{"compound": "TiHf2C2N", "space_group": "I4mm", "system": "uniaxial strain ε = -1.5% along [110]", "method": "DFT-PBEsol", "lattice parameter a [Å]": 3.145, "unit cell dimension c [Å]": 13.52, "mass per unit volume [g/cm3]": 11.00, "nearest-neighbor distance averaged over all atoms [Å]": 2.205, "shortest N–neighbor distance in the first coordination shell [Å]": 2.204, "maximum distance from N to its first-shell neighbors [Å]": 2.336}
{"compound": "CsCaVF6", "space_group": "Imma", "method": "PBE+U", "lattice parameter a [Å]": 7.863, "lattice parameter b [Å]": 7.941, "unit cell dimension c [Å]": 10.87}
{"compound": "GeTe", "system": "sheet", "method": "DFT-PBEsol", "lattice parameter a [Å]": 3.999, "lattice parameter b [Å]": 10.20, "nearest-neighbor distance averaged over all atoms [Å]": 2.750, "vertical distance between the top and bottom atoms [Å]": 3.436}
{"compound": "Hf2TiVO8", "space_group": "P2", "system": "uniaxial strain ε = +1.2% along [010]", "method": "DFT-PBEsol", "lattice parameter a [Å]": 5.411, "lattice parameter b [Å]": 5.528, "unit cell dimension c [Å]": 5.649, "mass per unit volume [g/cm3]": 6.516, "nearest-neighbor distance averaged over all atoms [Å]": 1.937, "shortest Hf–neighbor distance in the first coordination shell [Å]": 2.036}
{"compound": "MgFe6In6", "space_group": "P6/mmm", "method": "DFT-PBE", "lattice parameter a [Å]": 5.307, "unit cell dimension c [Å]": 9.224}
{"compound": "InAl4Sb5", "space_group": "R3m", "system": "under an applied pressure of 3 GPa", "method": "DFT (r2SCAN)", "lattice parameter a [Å]": 4.352, "unit cell dimension c [Å]": 53.24, "mass per unit volume [g/cm3]": 4.743, "nearest-neighbor distance averaged over all atoms [Å]": 2.643, "shortest In–neighbor distance in the first coordination shell [Å]": 2.730, "maximum distance from In to its first-shell neighbors [Å]": 2.776}
{"compound": "PbSi5C6", "space_group": "P3m1", "system": "biaxial ε∥ = -1.2%, (0001) plane", "method": "DFT-PBE", "lattice parameter a [Å]": 3.157, "unit cell dimension c [Å]": 15.93, "mass per unit volume [g/cm3]": 5.071, "nearest-neighbor distance averaged over all atoms [Å]": 1.908, "shortest Pb–neighbor distance in the first coordination shell [Å]": 2.132, "maximum distance from Pb to its first-shell neighbors [Å]": 2.310}
{"compound": "MoReS2Se2", "space_group": "P-6m2", "system": "biaxial ε∥ = +1%, (0001) plane", "method": "r2SCAN+D3(BJ)", "lattice parameter a [Å]": 3.228, "unit cell dimension c [Å]": 12.58, "mass per unit volume [g/cm3]": 7.377, "nearest-neighbor distance averaged over all atoms [Å]": 2.466, "shortest S–neighbor distance in the first coordination shell [Å]": 2.416, "maximum distance from S to its first-shell neighbors [Å]": 2.416}
{"compound": "Ru5Co3Al8", "space_group": "Pmmm", "method": "DFT-PBEsol", "lattice parameter a [Å]": 2.930, "lattice parameter b [Å]": 5.853, "unit cell dimension c [Å]": 11.69, "mass per unit volume [g/cm3]": 7.441, "nearest-neighbor distance averaged over all atoms [Å]": 2.515, "shortest Ru–neighbor distance in the first coordination shell [Å]": 2.543}
{"compound": "NbNiSi4", "space_group": "F222", "system": "under an applied pressure of 2 GPa", "method": "DFT-PBE", "lattice parameter a [Å]": 4.591, "lattice parameter b [Å]": 8.028, "unit cell dimension c [Å]": 8.928, "mass per unit volume [g/cm3]": 5.328, "nearest-neighbor distance averaged over all atoms [Å]": 2.591, "shortest Si–neighbor distance in the first coordination shell [Å]": 2.584}
{"compound": "Ta3NbC4", "space_group": "Pm-3m", "method": "DFT-PBEsol", "lattice parameter a [Å]": 4.443, "mass per unit volume [g/cm3]": 12.95, "nearest-neighbor distance averaged over all atoms [Å]": 2.221}
{"compound": "CuAlAs2P2", "space_group": "C2", "method": "DFT-PBEsol", "lattice parameter a [Å]": 10.20, "lattice parameter b [Å]": 4.165, "unit cell dimension c [Å]": 6.972, "mass per unit volume [g/cm3]": 4.501, "nearest-neighbor distance averaged over all atoms [Å]": 2.330, "β (conventional cell) [°]": 131.2}